Relaxed structures from a DFT study of the reaction O-H* + TiBr4 → O-TiBr3* + HBr (first ligand exchange) on hydroxylated anatase TiO2(001), with 4.7 terminal OH per nm²

They can include metastable forms and reference structures, such as a clean host or a free molecule. Learned potentials proposed many of the starting structures, and made any amorphous part.

A slab (Br4H12O78Ti37), relaxed in r2SCAN+rVV10 with the first 63 atoms held:
131
Lattice="11.3252 0 0 0 11.3252 0 0 0 27.5" pbc="T T F"
H 8.209 0.358 6
H 1.219 0.565 6.51
H 5.074 3.08 6.616
O 7.602 0.597 6.709
H 11.316 2.146 6.725
O 0.296 0.587 6.818
O 3.492 0.589 6.821
H 3.692 1.567 6.768
H 7.426 2.144 6.76
O 11.254 3.138 6.788
O 4.137 3.077 6.883
O 7.269 3.125 6.881
O 0.017 5.879 7.621
O 3.733 5.895 7.627
O 7.56 5.909 7.598
O 11.28 9.149 7.622
O 3.805 9.166 7.598
O 7.571 9.197 7.658
Ti 11.31 4.165 8.206
Ti 3.755 10.856 8.22
Ti 7.536 10.867 8.233
Ti 3.772 4.221 8.28
Ti 7.527 4.213 8.252
Ti 11.322 10.812 8.269
Ti -0.001 7.499 8.414
Ti 3.772 7.538 8.405
Ti 7.549 7.511 8.417
O 5.666 11.151 8.643
O 1.909 3.917 8.657
O 9.411 4.004 8.693
O 9.453 11.131 8.65
O 5.644 4.198 8.778
O 5.663 7.532 8.775
O 9.434 7.519 8.785
O 1.884 7.566 8.78
O 1.871 10.9 8.752
O 3.765 3.738 10.233
O 7.541 3.722 10.218
O 11.323 3.737 10.187
O 7.551 11.246 10.197
O 11.315 11.25 10.237
O 3.781 11.277 10.204
O 3.774 7.502 10.328
O 7.546 7.479 10.333
O 11.324 7.494 10.337
Ti 1.874 3.714 10.639
Ti 9.431 3.734 10.633
Ti 5.655 11.305 10.639
Ti 9.438 11.298 10.65
Ti 5.659 3.75 10.664
Ti 1.887 7.501 10.727
Ti 5.658 7.518 10.728
Ti 9.437 7.509 10.728
Ti 1.89 11.271 10.658
O 1.876 1.839 11.058
O 5.665 1.846 11.059
O 9.434 1.844 11.06
O 1.883 5.615 11.093
O 5.657 5.631 11.125
O 9.435 5.617 11.103
O 1.894 9.389 11.119
O 5.66 9.404 11.093
O 9.427 9.398 11.096
O 1.866 11.288 12.648
O 5.677 11.298 12.627
O 9.431 11.293 12.638
O 1.889 3.721 12.669
O 5.648 3.731 12.689
O 9.432 3.729 12.682
O 1.863 7.501 12.693
O 5.678 7.522 12.693
O 9.434 7.51 12.681
Ti 1.865 9.404 13.033
Ti 5.676 9.419 13.022
Ti 9.432 9.416 13.029
Ti 1.866 1.842 13.104
Ti 5.668 1.848 13.105
Ti 9.43 1.865 13.105
Ti 1.864 5.585 13.1
Ti 5.679 5.598 13.109
Ti 9.434 5.606 13.122
O 3.771 9.426 13.395
O 7.553 9.397 13.428
O 11.313 9.389 13.431
O 3.771 1.823 13.514
O 7.551 1.83 13.536
O 11.314 1.828 13.535
O 0.007 5.617 13.549
O 3.77 5.705 13.499
O 7.534 5.626 13.554
O 9.434 5.877 15.044
O 1.883 9.418 14.977
O 5.659 9.433 14.967
O 9.432 9.38 14.989
O 1.879 1.643 15.054
O 5.66 1.636 15.054
O 9.433 1.668 15.075
O 1.923 5.711 15.095
O 5.618 5.723 15.105
Ti 3.772 9.429 15.286
Ti 7.546 9.37 15.35
Ti 3.77 6.071 15.425
Ti 11.318 9.364 15.352
Ti 3.769 1.426 15.482
Ti 7.555 1.398 15.537
Ti 11.311 1.396 15.537
Ti 7.551 6.021 15.548
Ti 11.318 6.014 15.544
O 3.773 7.733 15.984
O 3.767 11.073 16.047
O 0.044 7.736 16.121
O 7.494 7.743 16.122
O 7.553 11.048 16.103
O 11.316 11.045 16.1
O 7.585 4.983 16.944
O 11.285 4.976 16.94
O 3.771 2.423 17.004
O 7.52 2.412 17.046
O 0.018 2.405 17.05
H 7.582 3.997 17.103
H 11.286 3.991 17.104
O 3.766 5.192 17.195
H 2.984 4.895 17.731
H 4.548 4.898 17.734
H 0.48 2.064 17.841
H 7.059 2.072 17.838
Ti 3.77 2.124 18.747
Br 2.031 0.427 19.026
Br 5.508 0.427 19.027
Br 2.057 3.824 19.445
Br 5.481 3.826 19.443

A slab (Br4H12O78Ti37), relaxed in r2SCAN+rVV10 with the first 63 atoms held:
131
Lattice="11.3252 0 0 0 11.3252 0 0 0 27.5" pbc="T T F"
H 8.209 0.358 6
H 1.219 0.565 6.51
H 5.074 3.08 6.616
O 7.602 0.597 6.709
H 11.316 2.146 6.725
O 0.296 0.587 6.818
O 3.492 0.589 6.821
H 3.692 1.567 6.768
H 7.426 2.144 6.76
O 11.254 3.138 6.788
O 4.137 3.077 6.883
O 7.269 3.125 6.881
O 0.017 5.879 7.621
O 3.733 5.895 7.627
O 7.56 5.909 7.598
O 11.28 9.149 7.622
O 3.805 9.166 7.598
O 7.571 9.197 7.658
Ti 11.31 4.165 8.206
Ti 3.755 10.856 8.22
Ti 7.536 10.867 8.233
Ti 3.772 4.221 8.28
Ti 7.527 4.213 8.252
Ti 11.322 10.812 8.269
Ti -0.001 7.499 8.414
Ti 3.772 7.538 8.405
Ti 7.549 7.511 8.417
O 5.666 11.151 8.643
O 1.909 3.917 8.657
O 9.411 4.004 8.693
O 9.453 11.131 8.65
O 5.644 4.198 8.778
O 5.663 7.532 8.775
O 9.434 7.519 8.785
O 1.884 7.566 8.78
O 1.871 10.9 8.752
O 3.765 3.738 10.233
O 7.541 3.722 10.218
O 11.323 3.737 10.187
O 7.551 11.246 10.197
O 11.315 11.25 10.237
O 3.781 11.277 10.204
O 3.774 7.502 10.328
O 7.546 7.479 10.333
O 11.324 7.494 10.337
Ti 1.874 3.714 10.639
Ti 9.431 3.734 10.633
Ti 5.655 11.305 10.639
Ti 9.438 11.298 10.65
Ti 5.659 3.75 10.664
Ti 1.887 7.501 10.727
Ti 5.658 7.518 10.728
Ti 9.437 7.509 10.728
Ti 1.89 11.271 10.658
O 1.876 1.839 11.058
O 5.665 1.846 11.059
O 9.434 1.844 11.06
O 1.883 5.615 11.093
O 5.657 5.631 11.125
O 9.435 5.617 11.103
O 1.894 9.389 11.119
O 5.66 9.404 11.093
O 9.427 9.398 11.096
O 1.873 11.284 12.649
O 5.662 11.298 12.634
O 9.434 11.293 12.639
O 1.893 3.718 12.669
O 5.649 3.73 12.691
O 9.428 3.725 12.681
O 1.863 7.5 12.692
O 5.687 7.524 12.687
O 9.435 7.511 12.68
Ti 1.869 9.401 13.035
Ti 5.676 9.42 13.025
Ti 9.434 9.415 13.03
Ti 1.86 1.839 13.102
Ti 5.665 1.854 13.11
Ti 9.426 1.863 13.106
Ti 1.863 5.583 13.099
Ti 5.691 5.605 13.108
Ti 9.44 5.604 13.119
O 3.772 9.399 13.41
O 7.553 9.403 13.428
O 11.318 9.382 13.433
O 3.766 1.818 13.526
O 7.541 1.814 13.541
O 11.309 1.825 13.531
O 0.009 5.605 13.544
O 7.546 5.618 13.545
O 3.776 5.701 13.502
O 1.872 1.647 15.049
O 9.443 5.895 15.037
O 1.888 9.422 14.987
O 5.659 9.414 14.971
O 9.433 9.394 14.988
O 5.648 1.708 15.079
O 9.427 1.697 15.08
O 1.921 5.728 15.074
O 5.638 5.795 15.077
Ti 3.774 9.414 15.301
Ti 3.775 6.079 15.415
Ti 7.549 9.386 15.352
Ti 11.32 9.364 15.352
Ti 3.761 1.438 15.488
Ti 7.548 1.424 15.547
Ti 11.305 1.405 15.539
Ti -0.001 6.012 15.544
Ti 7.562 6.048 15.539
O 3.776 7.722 16.037
O 3.8 11.083 16.021
O 0.042 7.737 16.121
O 7.517 7.767 16.133
O 7.532 11.07 16.097
O 11.3 11.055 16.085
O 7.59 5.005 16.927
O 11.29 4.96 16.925
O 3.634 2.434 17.039
H 3.537 4 16.992
O 3.765 4.978 17.041
O 0.042 2.393 17.07
O 7.54 2.439 17.056
H 7.6 4.018 17.083
H 11.307 3.98 17.116
H 4.45 4.987 17.765
H 0.464 1.994 17.856
H 7.039 2.191 17.856
Br 2.008 0.208 18.826
Ti 3.689 2.001 18.813
Br 5.456 0.368 19.131
Br 5.466 3.774 19.336
Br 2.114 3.457 19.898

A slab (Br4H12O78Ti37), relaxed in r2SCAN+rVV10 with the first 63 atoms held:
131
Lattice="11.3252 0 0 0 11.3252 0 0 0 27.5" pbc="T T F"
H 8.209 0.358 6
H 1.219 0.565 6.51
H 5.074 3.08 6.616
O 7.602 0.597 6.709
H 11.316 2.146 6.725
O 0.296 0.587 6.818
O 3.492 0.589 6.821
H 3.692 1.567 6.768
H 7.426 2.144 6.76
O 11.254 3.138 6.787
O 4.137 3.077 6.883
O 7.269 3.125 6.881
O 0.017 5.879 7.621
O 3.733 5.895 7.627
O 7.56 5.909 7.598
O 11.28 9.149 7.622
O 3.805 9.166 7.598
O 7.571 9.197 7.658
Ti 11.31 4.165 8.206
Ti 3.755 10.856 8.22
Ti 7.536 10.867 8.233
Ti 3.772 4.221 8.28
Ti 7.527 4.213 8.252
Ti 11.322 10.812 8.269
Ti -0.001 7.499 8.414
Ti 3.772 7.538 8.405
Ti 7.549 7.511 8.417
O 5.666 11.151 8.643
O 1.909 3.917 8.657
O 9.411 4.004 8.693
O 9.453 11.131 8.65
O 5.644 4.198 8.778
O 5.663 7.532 8.775
O 9.434 7.519 8.785
O 1.884 7.566 8.78
O 1.871 10.9 8.752
O 3.765 3.738 10.233
O 7.541 3.722 10.218
O 11.323 3.737 10.187
O 7.551 11.246 10.197
O 11.315 11.25 10.237
O 3.781 11.277 10.204
O 3.774 7.502 10.328
O 7.546 7.479 10.333
O 11.324 7.494 10.337
Ti 1.874 3.714 10.639
Ti 9.431 3.734 10.633
Ti 5.655 11.305 10.639
Ti 9.438 11.298 10.65
Ti 5.659 3.75 10.664
Ti 1.887 7.501 10.727
Ti 5.658 7.518 10.728
Ti 9.437 7.509 10.728
Ti 1.89 11.271 10.658
O 1.876 1.839 11.058
O 5.665 1.846 11.059
O 9.434 1.844 11.06
O 1.883 5.615 11.093
O 5.657 5.631 11.125
O 9.435 5.617 11.103
O 1.894 9.389 11.119
O 5.66 9.404 11.093
O 9.427 9.398 11.096
O 5.624 11.286 12.593
O 9.45 11.298 12.636
O 1.863 3.723 12.67
O 5.667 3.723 12.694
O 9.435 3.728 12.679
O 1.893 7.505 12.688
O 5.67 7.523 12.702
O 9.417 7.513 12.688
O 1.883 11.293 12.654
Ti 1.885 9.408 13.041
Ti 5.65 9.41 13.029
Ti 9.433 9.416 13.028
Ti 5.632 1.825 13.069
Ti 1.87 1.856 13.1
Ti 9.442 1.867 13.091
Ti 1.887 5.599 13.114
Ti 5.67 5.589 13.129
Ti 9.439 5.604 13.127
O 3.771 9.423 13.438
O 11.32 9.392 13.422
O 7.542 9.471 13.424
O 7.545 1.814 13.489
O 11.311 1.816 13.543
O 3.749 1.861 13.523
O 3.788 5.626 13.542
O 11.322 5.623 13.548
O 7.547 5.633 13.569
O 5.649 1.357 14.938
O 1.907 5.86 15.045
O 1.883 9.422 14.989
O 9.428 9.396 14.977
O 5.659 9.476 14.983
O 1.871 1.679 15.085
O 9.409 1.712 15.084
O 5.672 5.763 15.117
O 9.426 5.844 15.076
Ti 11.32 9.396 15.339
Ti 7.544 9.45 15.334
Ti 7.528 1.42 15.421
Ti 3.772 9.43 15.359
Ti 3.777 1.402 15.493
Ti 11.323 1.427 15.529
Ti 0.006 6.06 15.536
Ti 3.768 6.073 15.515
Ti 7.554 6.067 15.548
O 7.499 7.753 16.046
O 0.022 7.779 16.118
O 3.815 7.752 16.098
O 7.598 11.085 16.128
O 11.279 11.078 16.097
O 3.721 11.046 16.167
O 7.091 2.712 16.658
O 4.089 2.526 16.82
H 6.143 2.688 16.902
O 0.069 5.034 16.942
O 11.287 2.472 17.03
H 3.861 3.501 16.952
H 0.116 4.044 17.044
O 3.704 5.016 17.009
H 7.55 4.156 17.067
O 7.668 5.149 17.187
H 10.603 2.396 17.717
H 4.225 5.338 17.775
Br 9.444 7.361 18.721
Br 5.673 6.328 19.223
Br 8.939 3.386 19.324
Ti 7.993 5.615 19.255
Br 8.102 5.821 21.605

A slab (Br4H12O78Ti37), relaxed in r2SCAN+rVV10 with the first 63 atoms held:
131
Lattice="11.3252 0 0 0 11.3252 0 0 0 27.5" pbc="T T F"
H 8.209 0.358 6
H 1.219 0.565 6.51
H 5.074 3.08 6.616
O 7.602 0.597 6.709
H 11.316 2.146 6.725
O 0.296 0.587 6.818
O 3.492 0.589 6.821
H 3.692 1.567 6.768
H 7.426 2.144 6.76
O 11.254 3.138 6.788
O 4.137 3.077 6.883
O 7.269 3.125 6.881
O 0.017 5.879 7.621
O 3.733 5.895 7.627
O 7.56 5.909 7.598
O 11.28 9.149 7.622
O 3.805 9.166 7.598
O 7.571 9.197 7.658
Ti 11.31 4.165 8.206
Ti 3.755 10.856 8.22
Ti 7.536 10.867 8.233
Ti 3.772 4.221 8.28
Ti 7.527 4.213 8.252
Ti 11.322 10.812 8.269
Ti -0.001 7.499 8.414
Ti 3.772 7.538 8.405
Ti 7.549 7.511 8.417
O 9.453 11.131 8.65
O 5.666 11.151 8.643
O 1.91 3.917 8.657
O 9.411 4.004 8.693
O 5.644 4.198 8.778
O 5.663 7.532 8.775
O 9.434 7.519 8.785
O 1.884 7.566 8.78
O 1.871 10.9 8.752
O 3.765 3.738 10.233
O 7.541 3.722 10.218
O 11.323 3.737 10.187
O 7.551 11.246 10.197
O 11.315 11.25 10.237
O 3.781 11.277 10.204
O 3.774 7.502 10.328
O 7.546 7.479 10.333
O 11.324 7.494 10.337
Ti 1.874 3.714 10.639
Ti 9.431 3.734 10.633
Ti 5.655 11.305 10.639
Ti 9.438 11.298 10.65
Ti 5.659 3.75 10.664
Ti 1.887 7.501 10.727
Ti 5.658 7.518 10.728
Ti 9.437 7.51 10.728
Ti 1.89 11.271 10.658
O 1.876 1.839 11.058
O 5.665 1.846 11.06
O 9.434 1.844 11.06
O 1.883 5.615 11.093
O 5.657 5.632 11.125
O 9.435 5.617 11.103
O 1.894 9.389 11.119
O 5.66 9.404 11.093
O 9.427 9.398 11.096
O 5.623 11.296 12.616
O 9.469 11.297 12.629
O 1.876 3.727 12.672
O 5.608 3.721 12.673
O 9.482 3.72 12.651
O 1.889 7.513 12.679
O 5.694 7.521 12.712
O 9.386 7.509 12.707
O 1.879 11.282 12.652
Ti 9.378 9.409 13.049
Ti 5.601 1.83 13.073
Ti 1.881 1.852 13.087
Ti 9.486 1.854 13.061
Ti 1.879 5.611 13.098
Ti 5.649 5.579 13.105
Ti 9.437 5.58 13.108
Ti 1.887 9.409 13.051
Ti 5.703 9.411 13.053
O 7.561 1.823 13.446
O 11.307 9.378 13.442
O 7.544 9.532 13.449
O 0.008 1.785 13.512
O 3.746 1.806 13.504
O 7.532 5.541 13.494
O 3.778 5.673 13.521
O 11.32 5.651 13.515
O 3.781 9.414 13.451
O 5.647 1.692 14.996
O 1.89 5.905 15.023
O 1.877 9.415 15.012
O 5.681 9.524 15.017
O 9.411 9.508 15.015
O 1.874 1.733 15.062
O 9.459 1.85 15.051
O 5.624 5.583 15.147
O 9.443 5.599 15.077
Ti 7.57 1.694 15.333
Ti 3.786 9.448 15.347
Ti 11.304 9.406 15.326
Ti 7.548 5.902 15.442
Ti 0.011 1.464 15.521
Ti 3.769 1.465 15.522
Ti 11.32 6.03 15.505
Ti 3.778 6.066 15.492
O 7.534 7.593 15.451
Ti 7.545 9.549 15.484
O 7.569 0.006 15.965
O 11.243 7.747 16.053
O 3.839 7.753 16.056
O 3.741 11.094 16.127
O 11.32 11.124 16.072
O 7.35 3.399 16.221
H 6.413 3.456 16.468
O 3.876 2.518 16.928
H 3.731 3.503 17.03
O 3.463 5.041 17.005
O 0.165 5.051 16.973
O 0 2.471 17.071
H 0.065 4.07 17.107
H 2.556 5.114 17.345
H 7.853 4.78 17.548
O 7.763 5.751 17.455
H 0.063 2.057 17.938
Br 7.52 8.992 18.022
Ti 8.39 6.585 19.094
Br 10.447 7.658 19.404
Br 9.094 4.413 19.816
Br 6.853 7.003 20.8

A slab (Br3H11O78Ti37), relaxed in r2SCAN+rVV10 with the first 63 atoms held:
129
Lattice="11.3252 0 0 0 11.3252 0 0 0 27.5" pbc="T T F"
H 8.209 0.358 6
H 1.219 0.565 6.51
H 5.074 3.08 6.616
O 7.602 0.597 6.709
H 11.316 2.146 6.725
O 0.296 0.587 6.818
O 3.492 0.589 6.821
H 3.692 1.567 6.768
H 7.426 2.144 6.76
O 11.254 3.138 6.788
O 4.137 3.077 6.883
O 7.269 3.125 6.881
O 0.017 5.879 7.621
O 3.733 5.895 7.627
O 7.56 5.909 7.598
O 11.28 9.149 7.622
O 3.805 9.166 7.598
O 7.571 9.197 7.658
Ti 11.31 4.165 8.206
Ti 3.755 10.856 8.22
Ti 7.536 10.867 8.233
Ti 3.772 4.221 8.28
Ti 7.527 4.213 8.252
Ti 11.322 10.812 8.269
Ti -0.001 7.499 8.414
Ti 3.772 7.538 8.405
Ti 7.549 7.511 8.417
O 5.666 11.151 8.643
O 1.909 3.917 8.657
O 9.411 4.004 8.693
O 9.453 11.131 8.65
O 5.644 4.198 8.778
O 5.663 7.532 8.775
O 9.434 7.519 8.785
O 1.884 7.566 8.78
O 1.871 10.9 8.752
O 3.765 3.738 10.233
O 7.541 3.722 10.218
O 11.323 3.737 10.187
O 7.551 11.246 10.197
O 11.315 11.25 10.237
O 3.781 11.277 10.204
O 3.774 7.502 10.328
O 7.546 7.479 10.333
O 11.324 7.494 10.337
Ti 1.874 3.714 10.639
Ti 9.431 3.734 10.633
Ti 5.655 11.305 10.639
Ti 9.438 11.298 10.65
Ti 5.659 3.75 10.664
Ti 1.887 7.501 10.727
Ti 5.658 7.518 10.728
Ti 9.437 7.509 10.728
Ti 1.89 11.271 10.658
O 1.876 1.839 11.058
O 5.665 1.846 11.059
O 9.434 1.844 11.06
O 1.883 5.615 11.093
O 5.657 5.631 11.125
O 9.435 5.617 11.103
O 1.894 9.389 11.119
O 5.66 9.404 11.093
O 9.427 9.398 11.096
O 1.919 11.285 12.64
O 5.648 11.294 12.625
O 9.41 11.294 12.619
O 1.872 3.724 12.67
O 5.661 3.737 12.693
O 9.439 3.725 12.68
O 1.876 7.501 12.697
O 5.668 7.525 12.686
O 9.438 7.516 12.696
Ti 1.895 9.402 13.037
Ti 5.662 9.418 13.03
Ti 9.425 9.411 13.027
Ti 1.907 1.842 13.084
Ti 9.404 1.846 13.088
Ti 5.654 1.854 13.088
Ti 1.887 5.587 13.123
Ti 5.661 5.611 13.126
Ti 9.434 5.585 13.12
O 3.776 9.395 13.434
O 7.545 9.444 13.432
O 11.323 9.475 13.418
O 3.774 1.846 13.507
O 7.535 1.846 13.523
O 11.324 1.818 13.5
O 7.559 5.64 13.549
O 3.767 5.627 13.565
O 11.318 5.649 13.551
O 1.899 1.581 15.026
O 5.636 1.572 15.029
O 9.43 1.557 15.014
O 1.881 9.396 14.987
O 5.661 9.385 14.989
O 9.44 9.441 14.979
O 1.858 5.756 15.1
O 9.447 5.751 15.108
O 5.678 5.886 15.065
Ti 11.322 9.47 15.319
Ti 11.315 1.479 15.422
Ti 3.775 9.369 15.353
Ti 7.548 9.429 15.356
Ti 3.78 1.369 15.496
Ti 7.537 1.411 15.512
Ti 0 6.048 15.525
Ti 7.544 6.08 15.533
Ti 3.774 6.041 15.553
O 11.305 7.732 16.014
O 3.742 7.752 16.149
O 7.614 7.754 16.117
O 3.749 11.032 16.127
O 0.025 11.108 16.087
O 7.534 11.034 16.161
O 0 2.91 16.543
O 7.519 2.508 16.861
O 3.776 2.445 16.968
H 7.434 3.5 16.982
H 3.887 4.026 17.031
O 3.848 5.019 16.964
O 7.482 5.041 17.03
O 11.284 5.305 17.311
H 3.196 2.289 17.731
H 7.987 5.216 17.848
H 11.085 5.999 17.956
Ti 11.06 3.447 18.242
Br 10.11 1.392 18.976
Br 1.783 3.454 19.419
Br 9.463 4.791 19.593

A slab (Br3H11O78Ti37), relaxed in r2SCAN+rVV10 with the first 63 atoms held:
129
Lattice="11.3252 0 0 0 11.3252 0 0 0 27.5" pbc="T T F"
H 8.209 0.358 6
H 1.219 0.565 6.51
H 5.074 3.08 6.616
O 7.602 0.597 6.709
H 11.316 2.146 6.725
O 0.296 0.587 6.818
O 3.492 0.589 6.821
H 3.692 1.567 6.768
H 7.426 2.144 6.76
O 11.254 3.138 6.788
O 4.137 3.077 6.883
O 7.269 3.125 6.881
O 0.017 5.879 7.621
O 3.733 5.895 7.627
O 7.56 5.909 7.598
O 11.28 9.149 7.622
O 3.805 9.166 7.598
O 7.571 9.197 7.658
Ti 11.31 4.165 8.206
Ti 3.755 10.856 8.22
Ti 7.536 10.867 8.233
Ti 3.772 4.221 8.28
Ti 7.527 4.213 8.252
Ti 11.322 10.812 8.269
Ti -0.001 7.499 8.414
Ti 3.772 7.538 8.405
Ti 7.549 7.511 8.417
O 5.666 11.151 8.643
O 1.909 3.917 8.657
O 9.411 4.004 8.693
O 9.453 11.131 8.65
O 5.644 4.198 8.778
O 5.663 7.532 8.775
O 9.434 7.519 8.785
O 1.884 7.566 8.78
O 1.871 10.9 8.752
O 3.765 3.738 10.233
O 7.541 3.722 10.218
O 11.323 3.737 10.187
O 7.551 11.246 10.197
O 11.315 11.25 10.237
O 3.781 11.277 10.204
O 3.774 7.502 10.328
O 7.546 7.479 10.333
O 11.324 7.494 10.337
Ti 1.874 3.714 10.639
Ti 9.431 3.734 10.633
Ti 5.655 11.305 10.639
Ti 9.438 11.298 10.65
Ti 5.659 3.75 10.664
Ti 1.887 7.501 10.727
Ti 5.658 7.518 10.728
Ti 9.437 7.509 10.728
Ti 1.89 11.271 10.658
O 1.876 1.839 11.058
O 5.665 1.846 11.059
O 9.434 1.844 11.06
O 1.883 5.615 11.093
O 5.657 5.631 11.125
O 9.435 5.617 11.103
O 1.894 9.389 11.119
O 5.66 9.404 11.093
O 9.427 9.398 11.096
O 1.925 11.286 12.64
O 5.65 11.295 12.632
O 9.407 11.292 12.623
O 1.871 3.717 12.67
O 5.665 3.734 12.692
O 9.438 3.72 12.679
O 1.872 7.502 12.698
O 5.661 7.525 12.679
O 9.443 7.512 12.694
Ti 1.894 9.4 13.038
Ti 5.657 9.421 13.03
Ti 9.425 9.407 13.026
Ti 1.915 1.84 13.087
Ti 9.409 1.847 13.088
Ti 5.658 1.865 13.085
Ti 1.882 5.585 13.122
Ti 5.661 5.621 13.129
Ti 9.432 5.585 13.121
O 3.774 9.374 13.438
O 7.543 9.394 13.427
O 11.322 9.468 13.417
O 0 1.804 13.506
O 3.785 1.833 13.52
O 7.536 1.817 13.515
O 11.317 5.637 13.545
O 3.759 5.611 13.553
O 7.559 5.617 13.557
O 1.905 1.609 15.035
O 9.418 1.621 15.034
O 5.66 5.972 15.03
O 5.66 9.426 14.989
O 1.879 9.464 14.99
O 9.437 9.456 14.974
O 5.662 1.674 15.065
O 1.852 5.783 15.09
O 9.459 5.78 15.098
Ti 7.546 9.403 15.348
Ti 11.32 9.493 15.318
Ti 0.005 1.506 15.431
Ti 3.772 9.391 15.357
Ti 3.788 1.406 15.519
Ti 7.537 1.408 15.507
Ti 3.772 6.06 15.53
Ti 7.542 6.076 15.541
Ti 11.311 6.07 15.518
O 11.323 7.758 16.006
O 3.72 7.78 16.144
O 7.597 7.793 16.142
O 3.779 11.07 16.124
O 7.554 11.073 16.124
O 11.302 11.138 16.087
O 11.323 2.93 16.562
O 3.86 5.002 16.905
O 7.454 5.052 16.948
O 3.749 2.448 17.019
O 7.558 2.483 16.982
H 7.42 4.059 17.026
H 3.861 4.016 17.055
O 0.017 5.333 17.314
H 8.159 2.344 17.732
H 3.22 2.126 17.776
H 0.287 6.02 17.942
Ti 0.247 3.507 18.256
Br 1.282 1.397 18.939
Br 9.541 3.399 19.452
Br 1.806 4.778 19.605

A slab (Br3H11O78Ti37), relaxed in r2SCAN+rVV10 with the first 63 atoms held:
129
Lattice="11.3252 0 0 0 11.3252 0 0 0 27.5" pbc="T T F"
H 8.209 0.358 6
H 1.219 0.565 6.51
H 5.074 3.08 6.616
O 7.602 0.597 6.709
H 11.316 2.146 6.725
O 0.296 0.587 6.818
O 3.492 0.589 6.821
H 3.692 1.567 6.768
H 7.426 2.144 6.76
O 11.254 3.138 6.788
O 4.137 3.077 6.883
O 7.269 3.125 6.881
O 0.017 5.879 7.621
O 3.733 5.895 7.627
O 7.56 5.909 7.598
O 11.28 9.149 7.622
O 3.805 9.166 7.598
O 7.571 9.197 7.658
Ti 11.31 4.165 8.206
Ti 3.755 10.856 8.22
Ti 7.536 10.867 8.233
Ti 3.772 4.221 8.28
Ti 7.527 4.213 8.252
Ti 11.322 10.812 8.269
Ti -0.001 7.499 8.414
Ti 3.772 7.538 8.405
Ti 7.549 7.511 8.417
O 5.666 11.151 8.643
O 1.909 3.917 8.657
O 9.411 4.004 8.693
O 9.453 11.131 8.65
O 5.644 4.198 8.778
O 5.663 7.532 8.775
O 9.434 7.519 8.785
O 1.884 7.566 8.78
O 1.871 10.9 8.752
O 3.765 3.738 10.233
O 7.541 3.722 10.218
O 11.323 3.737 10.187
O 7.551 11.246 10.197
O 11.315 11.25 10.237
O 3.781 11.277 10.204
O 3.774 7.502 10.328
O 7.546 7.479 10.333
O 11.324 7.494 10.337
Ti 1.874 3.714 10.639
Ti 9.431 3.734 10.633
Ti 5.655 11.305 10.639
Ti 9.438 11.298 10.65
Ti 5.659 3.75 10.664
Ti 1.887 7.501 10.727
Ti 5.658 7.518 10.728
Ti 9.437 7.509 10.728
Ti 1.89 11.271 10.658
O 1.876 1.839 11.058
O 5.665 1.846 11.059
O 9.434 1.844 11.06
O 1.883 5.615 11.093
O 5.657 5.631 11.125
O 9.435 5.617 11.103
O 1.894 9.389 11.119
O 5.66 9.404 11.093
O 9.427 9.398 11.096
O 1.893 11.289 12.645
O 5.661 11.283 12.602
O 9.431 11.301 12.643
O 1.871 3.721 12.67
O 5.653 3.728 12.694
O 9.448 3.734 12.682
O 1.883 7.496 12.701
O 5.648 7.516 12.696
O 9.433 7.524 12.661
Ti 1.885 9.403 13.043
Ti 5.657 9.409 13.034
Ti 9.429 9.424 13.031
Ti 1.895 1.837 13.106
Ti 5.66 1.826 13.08
Ti 9.442 1.874 13.105
Ti 1.874 5.579 13.118
Ti 5.652 5.589 13.122
Ti 9.428 5.621 13.092
O 3.771 9.433 13.436
O 7.544 9.414 13.433
O 11.319 9.427 13.429
O 7.561 1.841 13.516
O 11.323 1.827 13.547
O 3.78 1.855 13.52
O 7.538 5.613 13.534
O 3.754 5.628 13.57
O 11.323 5.629 13.55
O 5.678 1.369 14.956
O 1.908 1.573 15.043
O 9.435 6.086 14.969
O 1.88 9.414 14.987
O 5.656 9.41 14.986
O 9.435 9.361 14.98
O 9.422 1.716 15.103
O 1.845 5.719 15.14
O 5.661 5.79 15.099
Ti 11.318 9.415 15.345
Ti 3.77 9.397 15.358
Ti 7.545 9.388 15.359
Ti 0.016 1.44 15.521
Ti 3.799 1.362 15.496
Ti 7.548 1.381 15.474
Ti 3.771 6.031 15.533
Ti 7.554 6.078 15.498
Ti 11.297 6.072 15.511
O 0.046 7.745 16.104
O 3.735 7.711 16.098
O 7.602 11.039 16.13
O 11.289 11.067 16.11
O 7.504 7.76 16.154
O 3.757 11.002 16.173
O 4.069 2.457 16.845
O 7.907 4.959 16.843
O 0.177 2.545 16.91
O 7.141 2.525 16.855
H 7.613 4.004 16.945
H 9.698 4.91 16.95
O 10.688 4.973 16.918
H 3.959 3.453 16.97
O 3.835 4.962 17.016
H 6.211 2.499 17.145
H 3.234 5.191 17.761
Ti 0.208 3.645 18.344
Br 1.434 5.717 18.929
Br 9.521 3.451 19.513
Br 1.68 2.28 19.605
